Simulation summary

According to HSE06 ΔSCF on r2SCAN+rVV10 geometries, a surface Hf atom (bonded to 6 O, and to F of the adsorbate; 1.0 Å below the adsorbate-free surface's top heavy atom) beside reacted ClF3 (split into ClF2 (on Hf and O) and F (on Hf)) on surface-hydroxylated m-HfO₂(001) (7.6 OH_br/nm²) (adsorbed at an areal density of 0.95/nm²) (remark: its lab check passed, but had no case like this; its calibration, in a metal, may not carry over; other products may be lower; less sure for a transition metal in a compound) has an EB(Hf 4f7/2) (adsorbate-free surface E_vac = 0, calibrated to one experimental line) of 21.24 eV.